Calculated properties

formula; space group; case; theory; electronic permittivity by independent particles
Cs2 P2 Pt1; Cmcm; gap: HSE06, wavelength: 589, thickness: 500; r2SCAN+rVV10 with independent particles and HSE06's gap; 7.19
Cs1 Hf1 O3 Tl1; Cmcm; gap: HSE06, wavelength: 589, thickness: 500; r2SCAN with independent particles and HSE06's gap; 3.74
Bi1 Cs2 F6 Li1; Fm3̄m; gap: HSE06, wavelength: 589, thickness: 500; r2SCAN with independent particles and HSE06's gap; 2.68